First-principles data

one H sitting in an O vacancy of amorphous Sn-Zn oxide having Sn:Zn = 1:1, charge: 0, H–Sn bond: 1.74 Å, nearest O to H: 2.89 Å | r²SCAN (remark: a learned potential made the glass) | Bader net charge on hydrogen: -0.38 e